DFT results

Task: estimate the optB88-vdW//rev-vdW-DF2 result for the reaction MoCp2Cl2* + H* → MoCpCl2* + CpH* on Mo(110) precovered with 11.4 H per nm² (1.75 nm² surface supercell) (remark: the same calculation in rev-vdW-DF2 missed its lab check on clean surfaces' barriers; the clean surface was searched harder than the layer; only an estimate, as no saddle converged; it binds differently on the clean surface; the clean surface's cell may differ in width; the clean surface's value is doubtful).
Answer: energy of the transition state less that on the clean surface, both relative to the gas 0.77 eV

Task: estimate the r²SCAN+rVV10//rev-vdW-DF2 result for the reaction SiH2Cl2* → SiHCl2* + H* on Si-terminated NbSi2(10-12) precovered with 13.7 Si per nm² (1.53 nm² cell) (remark: the same calculation in rev-vdW-DF2 missed its lab check on clean surfaces' barriers; the layer has a lower arrangement that the search missed; the surface itself rearranges; it binds differently on the clean surface).
Answer: energy of the transition state less that on the clean surface, both relative to the gas 1.09 eV

Task: estimate the optB88-vdW//rev-vdW-DF2 result for the β-hydrogen elimination Ru(C2H5)Cp(CO)2* → Ru(C2H4)Cp(CO)2* + H* over Ru(10-15) precovered with 8.9 CO per nm² (1.69 nm² surface supercell) (remark: the same calculation in rev-vdW-DF2 missed its lab check on clean surfaces' barriers; it binds differently on the clean surface).
Answer: energy of the transition state less that on the clean surface, both relative to the gas 1.22 eV

Q: What does optB88-vdW//rev-vdW-DF2 give for the elementary step Si2H6* → 2 SiH3* on a Mo3Si(110) slab with Si termination and 3.7 PF3/nm² precoverage (1.35 nm² surface supercell) (remark: the same calculation in rev-vdW-DF2 missed its lab check on clean surfaces' barriers; the layer rearranges into a higher form than its reference, and a lower one may exist; the saddle is mainly another motion than the bond's breaking; the clean surface's value is doubtful)?
A: The energy of the transition state less that on the clean surface, both relative to the gas is 0.73 eV.